Calculated properties

Q: What does r2SCAN+rVV10 give for the reaction NH3(g) → NH2* + H* (dissociative adsorption) at two neighbouring rebonded atoms at a step's foot (bare Si and bare Si) on otherwise H-covered Si(001)-(2×1) with SB steps (rebonded) (4.73 nm² supercell)?
A: The product-state bond length of the newly formed N–Si bond is 1.73 Å and the product-state bond length of the newly formed H–Si bond is 1.49 Å.